Computed values

compound & symmetry & case & theory & calculated band gap [eV] & experimental value \\
\hline
β-Si$_{3}$N$_{4}$ & - & -1% biaxial strain in the (0001) plane & r2SCAN & 4.72 & unstrained Si3N4 (amorphous): band gap 5.0 eV (stoichiometric) \\
Pd-Ni-Sn compound PdNi$_{3}$Sn$_{4}$ & Pm & +1% biaxial strain in the (100) plane & PBEsol & 0.00 & - \\